First-principles data

formula & space group & method & lowest optical phonon at the zone centre (negative if imaginary) [cm⁻¹] \\
\hline
La1 Os4 Y1 & F-43m & GGA-PBEsol & 27.74 \\
Be3 Cd3 Se2 Te4 & P3m1 & GGA-PBEsol & 15.82 \\